{"formula": "Al2GaIn2Sb5", "sg": "Imm2", "case": "(1 0 0)-oriented surface, film thickness 9.1 Å", "xc": "DFT-PBEsol", "electron affinity (EA) [eV]": 3.7}
{"formula": "CdHgSTe", "sg": "R3m", "case": "(11-20)-oriented surface, film thickness 4.4 Å", "xc": "DFT-PBEsol", "electron affinity (EA) [eV]": 3.9}